Calculated properties

Q: What does HSE06 on r²SCAN geometries give for an O atom (neighbours Ga at 1.82 Å (which has 3 O), Ga at 1.88 Å (4 O), Zn at 2.04 Å (4 O); 3.07 Å from the defect) at an O vacancy (charge +1; the missing O was bonded to 2 Ga and 1 Zn; nearest metals Ga at 1.9 Å, Zn at 2.2 Å, Ga at 2.9 Å, Ga at 3.0 Å and Ga at 3.6 Å) in non-crystalline Ga-Zn oxide of metal composition Ga:Zn = 1:1 (remark: a learned potential made the glass; this form is never the stable one in HSE06)?
A: The s-like net spin within the atom's PAW radius is 0.006 electrons and the p-electron spin moment of the atom within its PAW sphere is 0.077 electrons.